First-principles data

Task: estimate the transition-state theory on CCSD(T)//PBE0-D3(BJ) with Lindemann falloff result for the gas-phase reaction CH3N(CH3)CH2CH2NCH2 → HN(CH3)2 + CH2CHNCH2 (remark: the same calculation in ωB97M-V missed its lab check on main-group rates).
Answer: log10 of the pressure-dependent rate constant in s⁻¹ at 300 °C and 100 Pa of N₂ -8.0

Task: estimate the ωB97X-D3(BJ) result for H + Nb(CH₃O)₅ → H₂ + Nb(CH₃O)₄(HCHO) (abstraction, gas phase).
Answer: distance between the C and H atoms of the reacting bond in the first reactant 1.10 angstrom, MBO of the reacting C–H bond in reactant 1 0.96, Hirshfeld stockholder charge of the first reactant's niobium atom 1.00 e and C Hirshfeld charge (reaction site, first reactant) -0.03 e

Q: What does HSE06 on r2SCAN geometries give for an O atom (bonded to 1 Ga and 2 Zn; 2.85 Å from the defect) at an O vacancy holding one H (charge +1; as H on metal; the missing O was bonded to 2 Ga and 1 Zn; nearest metals Ga at 1.8 Å, Zn at 2.0 Å, Ga at 2.8 Å, In at 2.9 Å and In at 3.4 Å) in amorphous-phase InGaZnO₄ (remark: such values missed their lab check; a learned potential made the glass; includes a lasting rearrangement of the glass; the sign means little, as η is near 1)?
A: The nuclear quadrupole coupling constant C_Q of ¹⁷O is -3.27 MHz.

Q: What does r2SCAN+rVV10 give for one Bi atom on a perfect, vacancy-free 1T-TiS₂ ML sheet (freestanding) (remark: not checked against measurements; assumes that the spin changes freely)?
A: The out-of-plane migration barrier through the layer from the landing site is 3.80 eV.

Q: What does DFT (r2SCAN) give for a substitutional Fe impurity at the Al site in magnesium aluminate spinel in #227?
A: The number of unpaired electrons in the +2 charge state is 3, the number of unpaired electrons in the +1 charge state is 2, the number of unpaired electrons in the 0 charge state is 5, the number of unpaired electrons in the -1 charge state is 4, the m_loc(Fe), q = +2, PAW-sphere projection is 2.62 μ_B and the m_loc(Fe), q = +1, PAW-sphere projection is 1.92 μ_B.

Q: What does DFT (r2SCAN) give for the (111) intrinsic stacking fault in indium phosphide in #216 (with 2×10²⁰ free holes per cm³)?
A: The expansion normal to the fault plane is 0.026 angstrom.

Task: estimate the hybrid DFT (HSE06) result for the V_O+H complex in a-GaZnO with Ga:Zn = 2:1 (remark: a learned potential made the glass; not checked against measurements).
Answer: standard deviation over sites of the reaction energy per H for filling the vacancy from H₂ gas, charge state 0 empty and +1 filled, Fermi level at the CBM 0.36 eV and standard deviation over sites of the reaction energy per H for filling the vacancy from H₂ gas, charge state +2 empty and +1 filled, Fermi level at the CBM 0.50 eV

Task: estimate the DFT (r2SCAN) result for a Zn atom (bonded to 4 O; 3.48 Å from the defect) at interstitial H (charge +1; as a hydroxyl; nearest metals Zn at 2.5 Å, In at 2.5 Å, In at 2.6 Å, Ga at 2.7 Å and In at 3.1 Å) in amorphous In-Ga-Zn oxide (In:Ga:Zn = 2:1:1) (remark: not checked against measurements; a learned potential made the glass; without the cell's charged background, about 0.2 eV higher per unit of positive charge; with the core hole its sign may differ).
Answer: initial-state ΔBE(Zn 1s) vs. the Zn mean in the defect-free film -0.02 eV and initial-state Zn 1s core-level binding energy shift relative to the same atom in the defect-free structure -0.03 eV